detachment of CH$_{3}$C(CH$_{2}$)(CH$_{3}$)N from the W adatom of W(CH$_{3}$C(CH$_{2}$)(CH$_{3}$)N)* on W(110), with CH$_{3}$C(CH$_{2}$)(CH$_{3}$)N remaining on the surface was studied in RPBE//rev-vdW-DF2 (remark: the saddle is mainly another motion than the bond's breaking), where its forward barrier E$_{a}$,fwd, referenced to the adsorbed reactant equals 0.21 eV.
Within optB88-vdW//rev-vdW-DF2, the dissociation of adsorbed HCOOH into adsorbed COOH and H on Br-precovered Mo(110) (5.3 Br atoms per nm²) (A = 1.12 nm²) (remark: the same calculation in rev-vdW-DF2 missed its lab check on clean surfaces' barriers; the layer rearranges into a higher form than its reference, and a lower one may exist; the barrier may be too high, as the path starts above the reactants' lowest state) is found to have a forward barrier E$_{a}$,fwd, referenced to the adsorbed reactant of 0.44 eV and a reverse activation barrier from the separately adsorbed products of 0.96 eV.
the reaction Ti(N(CH3)2)2(Cp)* → Ti(N(CH3)2)(Cp)* + N(CH3)2* on Si-terminated C54-TiSi2(111) was studied in r²SCAN+rVV10//rev-vdW-DF2 (remark: the same calculation in rev-vdW-DF2 missed its lab check), where its forward barrier E$_{a}$,fwd, referenced to the adsorbed reactant equals 0.37 eV.
the reaction CHNH2* → CHNH* + H* on Al-terminated Al3Ta(110) was studied in r²SCAN+rVV10//rev-vdW-DF2 (remark: the same calculation in rev-vdW-DF2 missed its lab check), where its forward barrier E$_{a}$,fwd, referenced to the adsorbed reactant equals 1.58 eV.